Computed values

| Crystal | Space group | Case | Functional | Result | measured |
|---|---|---|---|---|---|
| bismuth thiophosphate | Ibca | on the r2SCAN+rVV10 structure | GLLB-SC | calculated least direct gap 2.95 eV | - |
| hcp Tm | P63/mmc | - | rev-vdW-DF2 | longitudinal speed of sound 3.07 km/s; transverse speed of sound 1.82 km/s; Debye temperature 195 K | longitudinal speed of sound = 3.009 km/s (293 K), transverse speed of sound = 1.809 km/s (293 K), Debye temperature = 200 K |